CuAgP4 (space group P-1, no. 2), temperature: 600, bands: hse06, carriers: holes, doping: 19 by AMSET without the carriers' screening of phonons (r²SCAN's bands fitted to HSE06's, with spin-orbit coupling) -> relative contribution of polar optical phonons to hole scattering in the pure crystal at 600 K 64 %, hole POP scattering rate at 600 K (undoped crystal) 14.9 per ps, AMSET electrical conductivity at 600 K for a hole concentration of 10¹⁹ cm⁻³ 139 S/cm, S (AMSET, p = 10¹⁹ cm⁻³, T = 600 K) 409 μV K⁻¹
In2GaAlSiTe4 (space group P1, no. 1), temperature: 600, bands: hse06, carriers: holes, doping: 19 by AMSET without the carriers' screening of phonons (r²SCAN's bands fitted to HSE06's, with spin-orbit coupling) -> relative contribution of polar optical phonons to hole scattering in the pure crystal at 600 K 92 %, hole POP scattering rate at 600 K (undoped crystal) 71.0 per ps, AMSET electrical conductivity at 600 K for a hole concentration of 10¹⁹ cm⁻³ 58 S/cm, S (AMSET, p = 10¹⁹ cm⁻³, T = 600 K) 348 μV K⁻¹
O1-NiO2 (space group P-3m1) by AMSET without the carriers' screening of phonons (r²SCAN's bands fitted to HSE06's, with spin-orbit coupling) -> relative contribution of polar optical phonons to hole scattering in the pure crystal at 600 K 54 %, AMSET p-type PF_best/PF_worst at 600 K and the optimal doping for the best axis 1.0, p-type PF_max (AMSET, best axis, 600 K) 34.1 μW/(cm K²), AMSET electrical conductivity at 600 K for a hole concentration of 10¹⁹ cm⁻³ 11 S/cm, hole drift mobility μ computed using AMSET at a carrier density of 10¹⁹ cm⁻³ and 600 K 7 cm²/Vs
Bi2Te3 (space group P-3m1, no. 164), temperature: 600, bands: hse06, carriers: holes, doping: 19 by AMSET without the carriers' screening of phonons (r²SCAN's bands fitted to HSE06's, with spin-orbit coupling) -> relative contribution of polar optical phonons to hole scattering in the pure crystal at 600 K 87 %, hole POP scattering rate at 600 K (undoped crystal) 130.0 per ps, AMSET electrical conductivity at 600 K for a hole concentration of 10¹⁹ cm⁻³ 161 S/cm, S (AMSET, p = 10¹⁹ cm⁻³, T = 600 K) -42 μV K⁻¹
kesterite-type Cu2ZnGeS4 by AMSET without the carriers' screening of phonons (r²SCAN's bands fitted to HSE06's, with spin-orbit coupling) -> relative contribution of polar optical phonons to hole scattering in the pure crystal at 600 K 94 %, AMSET p-type PF_best/PF_worst at 600 K and the optimal doping for the best axis 1.0, p-type PF_max (AMSET, best axis, 600 K) 30.0 μW/(cm K²), AMSET electrical conductivity at 600 K for a hole concentration of 10¹⁹ cm⁻³ 25 S/cm, hole drift mobility μ computed using AMSET at a carrier density of 10¹⁹ cm⁻³ and 600 K 16 cm²/Vs
Cd4Te3S (space group Pmm2, no. 25) by AMSET without the carriers' screening of phonons (r²SCAN's bands fitted to HSE06's, with spin-orbit coupling) -> relative contribution of polar optical phonons to hole scattering in the pure crystal at 600 K 92 %, AMSET p-type PF_best/PF_worst at 600 K and the optimal doping for the best axis 4.5, p-type PF_max (AMSET, best axis, 600 K) 11.5 μW/(cm K²), AMSET electrical conductivity at 600 K for a hole concentration of 10¹⁹ cm⁻³ 24 S/cm, hole drift mobility μ computed using AMSET at a carrier density of 10¹⁹ cm⁻³ and 600 K 15 cm²/Vs
MgCd4Te5 (space group I-4m2, no. 119) by AMSET without the carriers' screening of phonons (r²SCAN's bands fitted to HSE06's, with spin-orbit coupling) -> relative contribution of polar optical phonons to hole scattering in the pure crystal at 600 K 95 %, AMSET p-type PF_best/PF_worst at 600 K and the optimal doping for the best axis 4.3, p-type PF_max (AMSET, best axis, 600 K) 10.2 μW/(cm K²), AMSET electrical conductivity at 600 K for a hole concentration of 10¹⁹ cm⁻³ 22 S/cm, hole drift mobility μ computed using AMSET at a carrier density of 10¹⁹ cm⁻³ and 600 K 14 cm²/Vs
AgCuZn2Au2Si2Te8 (space group P1, no. 1) by AMSET without the carriers' screening of phonons (r²SCAN's bands fitted to HSE06's, with spin-orbit coupling) -> relative contribution of polar optical phonons to hole scattering in the pure crystal at 600 K 95 %, AMSET p-type PF_best/PF_worst at 600 K and the optimal doping for the best axis 1.2, p-type PF_max (AMSET, best axis, 600 K) 15.4 μW/(cm K²), AMSET electrical conductivity at 600 K for a hole concentration of 10¹⁹ cm⁻³ 56 S/cm, hole drift mobility μ computed using AMSET at a carrier density of 10¹⁹ cm⁻³ and 600 K 35 cm²/Vs
Ge8Se7S (space group P-1, no. 2) by AMSET without the carriers' screening of phonons (r²SCAN's bands fitted to HSE06's, with spin-orbit coupling) -> relative contribution of polar optical phonons to hole scattering in the pure crystal at 600 K 89 %, AMSET p-type PF_best/PF_worst at 600 K and the optimal doping for the best axis 2.0, p-type PF_max (AMSET, best axis, 600 K) 20.2 μW/(cm K²), AMSET electrical conductivity at 600 K for a hole concentration of 10¹⁹ cm⁻³ 22 S/cm, hole drift mobility μ computed using AMSET at a carrier density of 10¹⁹ cm⁻³ and 600 K 14 cm²/Vs
SrY2Te4 (space group P2/m) by AMSET without the carriers' screening of phonons (r²SCAN's bands fitted to HSE06's, with spin-orbit coupling) -> relative contribution of polar optical phonons to hole scattering in the pure crystal at 600 K 98 %, AMSET p-type PF_best/PF_worst at 600 K and the optimal doping for the best axis 2.5, p-type PF_max (AMSET, best axis, 600 K) 6.2 μW/(cm K²), AMSET electrical conductivity at 600 K for a hole concentration of 10¹⁹ cm⁻³ 24 S/cm, hole drift mobility μ computed using AMSET at a carrier density of 10¹⁹ cm⁻³ and 600 K 15 cm²/Vs
hexagonal GeSb2Te4 (space group R-3m, no. 166), temperature: 600, bands: hse06, carriers: holes, doping: 19 by AMSET without the carriers' screening of phonons (r²SCAN's bands fitted to HSE06's, with spin-orbit coupling) -> relative contribution of polar optical phonons to hole scattering in the pure crystal at 600 K 88 %, hole POP scattering rate at 600 K (undoped crystal) 60.9 per ps, AMSET electrical conductivity at 600 K for a hole concentration of 10¹⁹ cm⁻³ 201 S/cm, S (AMSET, p = 10¹⁹ cm⁻³, T = 600 K) 263 μV K⁻¹